When ordered In0.5Al0.5S (space group C2/m) is calculated with MS2, the density of states within about 0.4 eV of the Fermi energy is 0.060 states/eV per atom.